SrH2PbO2BrCl (Cm) | rMS-RPBEl | harmonic mean of the directional hole effective masses: 2.071 m_0
Cu3 Na1 O2 (No. 164) | DFT-PBEsol | harmonic mean of the directional hole effective masses: 0.859 m_0 | C11: 52.29 GPa | C12: 33.81 GPa | C13: 13.52 GPa | C33: 15.76 GPa
Ba1 O7 Sr1 V2 (No. 5) | DFT-PBEsol | harmonic mean of the directional hole effective masses: 3.075 m_0 | largest normal-mode wavenumber at the simulation cell's Brillouin-zone center: 896.4 cm^-1
Ga1 Ge1 P1 (No. 156) | DFT (r2SCAN) | harmonic mean of the directional hole effective masses: 0.152 m_0
LiLa2TaS4O2 (P1) | vdW-DF2 | harmonic mean of the directional hole effective masses: 0.880 m_0
Mg3Zn3HfO8 (C2/m) | DFT (r2SCAN) (remark: doubtful) | harmonic mean of the directional hole effective masses: 0.866 m_0
Cd1 S3 Se3 Zn5 (No. 156) | DFT-PBEsol | harmonic mean of the directional hole effective masses: 0.315 m_0 | polycrystalline shear modulus in the Voigt-Reuss-Hill approximation: 27.83 GPa | E_VRH: 73.47 GPa | C11: 111.0 GPa | C12: 48.04 GPa
Ge1 Mo1 N4 Na2 (No. 82) | BLYP | harmonic mean of the directional hole effective masses: 1.945 m_0
RbMgInF4 (I4mm) | rev-vdW-DF2 | harmonic mean of the directional hole effective masses: 1.086 m_0
Ag1 Al1 Ga1 Li1 S4 (No. 82) | DFT-PBEsol (remark: doubtful) | harmonic mean of the directional hole effective masses: 1.211 m_0
ordered MgSnS₀.₅Se₁.₅ (No. 25) | DFT-PBEsol | harmonic mean of the directional hole effective masses: 0.233 m_0
BaSrYAsO6 (F-43m) | DFT-PBEsol (remark: doubtful) | harmonic mean of the directional hole effective masses: 1.348 m_0
ordered Sn₀.₅Ge₀.₅S₀.₂₅Te₀.₇₅ (No. 160) | DFT-PBEsol (remark: doubtful: the gap is so narrow that the bands may be inverted) | harmonic mean of the directional hole effective masses: 0.125 m_0
Al1 Bi1 O6 Zn2 (No. 146) | r²SCAN+D4 (remark: doubtful) | harmonic mean of the directional hole effective masses: 2.317 m_0
Br1 Cl1 Cs2 I2 Mg1 (No. 71) | DFT (r2SCAN) (remark: doubtful) | harmonic mean of the directional hole effective masses: 1.247 m_0
Ag1 As1 Cd1 S4 (No. 82) | BEEF-vdW | harmonic mean of the directional hole effective masses: 1.486 m_0
Ca1 Cl1 O1 (No. 12) | r²SCAN+rVV10 | harmonic mean of the directional hole effective masses: 2.432 m_0
ordered Cu₂ZnSi₀.₅Ge₀.₅S₄ (No. 6) | DFT (r2SCAN) | harmonic mean of the directional hole effective masses: 0.659 m_0
As1 S3 Zn1 (No. 12) | r²SCAN+D3(BJ) | harmonic mean of the directional hole effective masses: 0.678 m_0
F6 Ge1 Hg1 (No. 148) | DFT-PBEsol (remark: doubtful) | harmonic mean of the directional hole effective masses: 3.286 m_0
Hg1 Pb3 Te4 (No. 160) | vdW-DF3-opt2 | harmonic mean of the directional hole effective masses: 0.438 m_0
ordered BeZn₀.₅Hg₀.₅Se₂ (No. 82) | GLLB-SC | harmonic mean of the directional hole effective masses: 0.341 m_0
Al1 Ga5 Sb6 (No. 21) | DFT-PBEsol (remark: doubtful: the gap is so narrow that the bands may be inverted) | harmonic mean of the directional hole effective masses: 0.039 m_0
Rb2NaRhI4Br2 (C2/m) | DFT-PBEsol (remark: doubtful) | harmonic mean of the directional hole effective masses: 2.175 m_0
ordered CsNa₀.₅Li₀.₅S (No. 115) | rMGGAC | harmonic mean of the directional hole effective masses: 1.384 m_0
Ba2Al2Se5 (P-3m1) | vdW-DF3-opt1 (remark: doubtful) | harmonic mean of the directional hole effective masses: 0.818 m_0
ordered Sc₀.₄In₀.₂Ga₀.₄N (No. 12) | DFT (r2SCAN) (remark: doubtful) | harmonic mean of the directional hole effective masses: 0.536 m_0
Br1 Cl2 Hf1 I1 (No. 7) | r²SCAN+rVV10 | harmonic mean of the directional hole effective masses: 1.832 m_0 | alloy formation enthalpy from the P2/c parent compounds HfCl₂Br₂ and HfCl₂I₂: 4.184 meV atom⁻¹
ordered Fr₃SeI₀.₅Br₀.₅ (No. 187) | hybrid DFT (HSE06) (remark: doubtful) | harmonic mean of the directional hole effective masses: 3.797 m_0
In1 Li1 Mg2 S4 (No. 121) | DFT (r2SCAN) | harmonic mean of the directional hole effective masses: 0.693 m_0
Nb1 O4 Tl3 (No. 44) | DFT-PBEsol | harmonic mean of the directional hole effective masses: 0.911 m_0 | polycrystalline shear modulus in the Voigt-Reuss-Hill approximation: 10.82 GPa | E_VRH: 27.76 GPa | Hill-averaged Poisson ratio: 0.283 | longitudinal sound velocity vl (polycrystalline): 2.160 km/s
Ba2 Cl2 Mg1 O2 (No. 12) | r²SCAN+D3(BJ)-ATM | harmonic mean of the directional hole effective masses: 2.297 m_0